{"formula": "Al2GaP3", "sg": "P3m1", "xc": "PBEsol on HSE06 bands + SOC", "direction-averaged μe at 300 K [cm²/(V s)]": 436.2, "electron mobility perpendicular to the c axis at 300 K [cm²/(V s)]": 433.4, "c-axis electron mobility μn (300 K) [cm²/(V s)]": 441.9, "p-type carrier mobility at 300 K (orientational average) [cm²/(V s)]": 132.9, "hole drift mobility μp (⊥ c, T = 300 K) [cm²/(V s)]": 158.1, "hole mobility along the c axis at 300 K [cm²/(V s)]": 82.51}